Within RPBE, Ag-doped Σ5 (210)[001] symmetric tilt grain boundary in fcc Cu (GB solute coverage = 1.17 atoms nm⁻²) (remark: the same calculation in r2SCAN missed its lab check) is found to have a ΔE_seg of the lowest-energy segregation site vs. the most stable bulk Cu site (negative = favourable) of -0.49 eV.